First-principles data

bare Ge(100), with buckled dimers (p(2×2)), C atom (bonded to 3 H and Ga; one of 3 alike) of intact adsorbed GaMe3, coverage 0.78 per nm²; r2SCAN+rVV10 (remark: at best metastable, as a reacted form is lower); d(C–H): 1.09 Å; d(C–Ga): 1.99 Å; height above the topmost non-hydrogen atom of the adsorbate-free surface: 1.8 Å
zircon-type ZrSiO₄, substitutional P impurity at the Si site, charge 0, spin 1/2, about Cs symmetry, nucleus: Zr with 8 O at 2.19 to 2.33 Å, with the most spin; PBEsol on HSE06 geometries (remark: this charge is never the stable one; not a gapped ground state in this method); N↑ − N↓ in the atom's Voronoi cell: 0.444 electrons